* α-cristobalite SiO2(101) with 4.9 Q3 silanols (single Si-OH) per nm², reaction O-H* + Cu(hfac)2 → O-Cu(hfac)* + Hhfac (first ligand exchange), surface supercell of 1.63 nm²: r2SCAN+rVV10 (remark: this method missed its lab check on barriers; the saddle may be that of another motion) ΔE‡_overall, largest rise from any state to a subsequent one, desorption step included 1.77 eV